Computed values

crystal & symmetry & functional & bulk modulus B [GPa] \\
\hline
Bi1 In1 Mg1 & Pnma, orthorhombic & DFT (r2SCAN) & 36 \\